Calculated properties

Crystal & Symmetry & Method & Result \\
\hline
Pd3Se2 & R32 & phonons alone in r2SCAN, at 300 K & electronic mean free path ℓ at T = 300 K from r²SCAN, with any spin–orbit coupling correction included 9.1 nm; ρph(300 K) from r2SCAN with any SOC correction 25.88 μΩ cm \\
Ba2NiSi3 & P-62m & phonons alone in r2SCAN, at 300 K & electronic mean free path ℓ at T = 300 K from r²SCAN, with any spin–orbit coupling correction included 5.1 nm; ρph(300 K) from r2SCAN with any SOC correction 52.71 μΩ cm \\
Hf2Ge & I4/mcm & the Boltzmann equation for a metal (on r2SCAN's electron-phonon coupling, with PBEsol's spin-orbit correction) & electronic mean free path ℓ at T = 300 K from r²SCAN, with any spin–orbit coupling correction included 9.3 nm; ρph(300 K) from r2SCAN with any SOC correction 24.00 μΩ cm; r2SCAN square-wire resistivity ρ (w = 8 nm, T = 300 K, any SOC correction included) 21.1 μΩ cm; r2SCAN Drude scattering time τ of electrons at 300 K, including any SOC correction 14.6 fs; resistivity along the most resistive direction divided by that along the least resistive (r²SCAN, any spin-orbit correction included) 2.57; ρph(300 K) along the best-conducting direction (r2SCAN, SOC-corrected where applicable) 14.22 μΩ cm \\
Ti6C2O & P42/mnm & phonons alone in r2SCAN, at 300 K & electronic mean free path ℓ at T = 300 K from r²SCAN, with any spin–orbit coupling correction included 4.2 nm; electron-phonon resistivity ρe-ph at T = 300 K 39.48 μΩ cm \\
Pd4S & P-42_1c & phonons alone in r2SCAN, at 300 K & electronic mean free path ℓ at T = 300 K from r²SCAN, with any spin–orbit coupling correction included 3.8 nm; ρph(300 K) from r2SCAN with any SOC correction 60.61 μΩ cm \\
PrRu2SiC & Cmcm & phonons alone in r2SCAN, at 300 K & electronic mean free path ℓ at T = 300 K from r²SCAN, with any spin–orbit coupling correction included 5.0 nm; electron-phonon resistivity ρe-ph at T = 300 K 37.57 μΩ cm \\
BaNiGe & Pnma & phonons alone in r2SCAN, at 300 K & electronic mean free path ℓ at T = 300 K from r²SCAN, with any spin–orbit coupling correction included 3.7 nm; electron-phonon resistivity ρe-ph at T = 300 K 128.08 μΩ cm \\
TiVC2 & R-3m & phonons alone in r2SCAN, at 300 K & electronic mean free path ℓ at T = 300 K from r²SCAN, with any spin–orbit coupling correction included 4.1 nm; ρph(300 K) from r2SCAN with any SOC correction 27.63 μΩ cm \\
Sc4ZnGa3 & R-3m & phonons alone in r2SCAN, at 300 K & electronic mean free path ℓ at T = 300 K from r²SCAN, with any spin–orbit coupling correction included 10.5 nm; ρph(300 K) from r2SCAN with any SOC correction 20.66 μΩ cm \\
PtSi2 & Pnnm & the Boltzmann equation for a metal (on r2SCAN's electron-phonon coupling, with PBEsol's spin-orbit correction) & electronic mean free path ℓ at T = 300 K from r²SCAN, with any spin–orbit coupling correction included 7.7 nm; electron-phonon resistivity ρe-ph at T = 300 K 29.40 μΩ cm; r2SCAN square-wire resistivity ρ (w = 8 nm, T = 300 K, any SOC correction included) 29.1 μΩ cm; r2SCAN Drude scattering time τ of electrons at 300 K, including any SOC correction 11.6 fs; resistivity along the most resistive direction divided by that along the least resistive (r²SCAN, any spin-orbit correction included) 2.90; ρph(300 K) along the best-conducting direction (r2SCAN, SOC-corrected where applicable) 18.01 μΩ cm \\
HfRhGe & P-62m & the Boltzmann equation for a metal (on r2SCAN's electron-phonon coupling, with PBEsol's spin-orbit correction) & electronic mean free path ℓ at T = 300 K from r²SCAN, with any spin–orbit coupling correction included 2.0 nm; ρph(300 K) from r2SCAN with any SOC correction 104.96 μΩ cm; r2SCAN square-wire resistivity ρ (w = 8 nm, T = 300 K, any SOC correction included) 71.9 μΩ cm; electron mean free time in the Drude model at 300 K 5.8 fs; resistivity along the most resistive direction divided by that along the least resistive (r²SCAN, any spin-orbit correction included) 2.35; ρph(300 K) along the best-conducting direction (r2SCAN, SOC-corrected where applicable) 64.82 μΩ cm \\
CuSi & Immm & phonons alone in r2SCAN, at 300 K & electronic mean free path ℓ at T = 300 K from r²SCAN, with any spin–orbit coupling correction included 17.5 nm; ρph(300 K) from r2SCAN with any SOC correction 7.44 μΩ cm \\